First-principles data

Pt5Ni3 in R-3m was studied in r2SCAN meta-GGA (remark: doubtful), where its DOS near E_F (about ±0.2 eV) equals 0.741 states/eV per atom.

tetragonal Ba1 Cu1 Ga3 in I4mm (biaxially strained by +2.4% in the (001) plane) was studied in r2SCAN+rVV10, where its DOS near E_F (about ±0.2 eV) equals 0.416 states/eV per atom.

hexagonal Ge1 Ir1 Zn2 in P6_3/mmc was studied in vdW-DF-C09, where its DOS near E_F (about ±0.2 eV) equals 0.191 states/eV per atom.

Within DFT-LDA, monoclinic Al2 Co3 Ga1 In1 in C2/m (biaxially strained by -4.5% in the (001) plane) is found to have a DOS near E_F (about ±0.2 eV) of 0.659 states/eV per atom, a spin polarisation near the Fermi level of -3.88 % and a largest local spin magnetic moment μ_spin of 0.115 μ_B.

tetragonal Ir1 Rh6 Zn1 in P4/mmm was studied in r2SCAN+SOC (remark: doubtful: the average over energy may be far from the value at the Fermi level itself, and can even change the other way), where its DOS near E_F (about ±0.2 eV) equals 0.927 states/eV per atom.

rhombohedral Ag2 Ga1 Y4 Zn1 in R-3m was studied in r2SCAN meta-GGA, where its DOS near E_F (about ±0.2 eV) equals 0.643 states/eV per atom.

Within DFT (PBEsol), tetragonal Al2 Mg6 Sr1 in P4/mmm (biaxially strained by +1.5% in the (001) plane) (remark: doubtful) is found to have a DOS near E_F (about ±0.2 eV) of 0.390 states/eV per atom and an elastic strain energy of 1.915 meV per atom.

Within DFT (PBEsol), orthorhombic As1 Au3 Ba1 Ge4 Sr1 in Pmm2 is found to have a DOS near E_F (about ±0.2 eV) of 0.370 states/eV per atom.

Within PBEsol+SOC, Lu2SnO in P4/nmm is found to have a DOS near E_F (about ±0.2 eV) of 0.164 states/eV per atom.

orthorhombic B4 Mo3 in Immm was studied in WC, where its DOS near E_F (about ±0.2 eV) equals 0.444 states/eV per atom.

delafossite PdCoO2 (-1% axial strain in the [0001] direction) was studied in OFR2, where its DOS near E_F (about ±0.2 eV) equals 0.139 states/eV per atom.

Within DFT (PBEsol), Ta8Co in I4/mmm (-3% biaxial strain in the (001) plane, other dimensions held) is found to have a DOS near E_F (about ±0.2 eV) of 0.759 states/eV per atom, an elastic strain energy of 48.22 meV per atom and an average in-plane normal stress (+ tensile, − compressive) of -16.56 GPa.

orthorhombic Ni3 Ti1 in Pmmn was studied in DFT (PBEsol), where its DOS near E_F (about ±0.2 eV) equals 0.494 states/eV per atom, its arithmetic mean of the Voigt and Reuss shear moduli equals 87.91 GPa, its Hill-averaged Young's modulus equals 231.8 GPa, its ν_VRH equals 0.318, its longitudinal sound speed in the polycrystalline material equals 6.342 km s⁻¹ and its transverse wave speed c_T in a polycrystalline solid equals 3.274 km s⁻¹.

Within LAK, orthorhombic Cr4 Hf2 Mo1 Ta1 in Pmmm (with the lattice vectors of TaNb2Cr4Mo) is found to have a DOS near E_F (about ±0.2 eV) of 1.068 states/eV per atom.

Within r2SCAN+SOC, Ti3Sn in Pm-3m (-2.4% biaxial strain in the (110) plane) is found to have a DOS near E_F (about ±0.2 eV) of 1.220 states/eV per atom, an elastic strain energy of 16.74 meV per atom and an average in-plane normal stress (+ tensile, − compressive) of -6.372 GPa.

Within r2SCAN meta-GGA, tetragonal Ni1 Si1 Y1 in I4_1md is found to have a DOS near E_F (about ±0.2 eV) of 0.650 states/eV per atom.